First-principles data

Formula	Space group	Method	Remark	Alloy formation enthalpy from the I4/m parent compounds Ga₂SbSe₄ and Ga₂SbTe₄ [meV/atom]
Ga₂SbTe₃Se	Cm	DFT (LDA)	doubtful: it includes the strain energy of another functional's geometry	-0.884